Simulation summary

r2SCAN+rVV10 run on (Ca, Sn) co-doped layered hexagonal GaN with 16.7% Ca and 16.7% Sn on the cation sites, layers held flat, zero stress, one Ga32Ca8Sn8N48 special quasirandom structure (SQS) (remark: not checked against measurements) finished: energy relative to the wurtzite phase = 316.0 meV per formula unit
r2SCAN+rVV10 run on zinc blende Zn0.67Mg0.33O doped with 16.7% Ca on the cation sites, zero stress, one Zn24Mg16Ca8O48 special quasirandom structure (SQS) (remark: not checked against measurements) finished: energy relative to the wurtzite phase = 43.2 meV per formula unit
r2SCAN+rVV10 run on zinc and titanium co-doped zinc blende Al0.75Sc0.25N, 8.33 at.% Zn and 8.33 at.% Ti on the cation sublattice, zero stress, one Al28Sc12Ti4Zn4N48 special quasirandom structure (SQS) (remark: not checked against measurements) finished: energy relative to the wurtzite phase = 97.2 meV per formula unit
HSE06 on r2SCAN+rVV10 geometries run on zinc and hafnium co-doped zinc blende Al0.75Sc0.25N, 4.17 at.% Zn and 4.17 at.% Hf on the cation sublattice, zero stress, one Al32Sc12Hf2Zn2N48 special quasirandom structure (SQS) (remark: not checked against measurements) finished: energy relative to the wurtzite phase = 112.5 meV per formula unit